Computed values

r²SCAN+rVV10 gives RbLiPtBr6 in P312 an energy spacing of the two uppermost valence bands of 0.04 eV.
r²SCAN gives trolleite (Al₄P₃O₁₅H₃) an energy spacing of the two uppermost valence bands of 0.00 eV.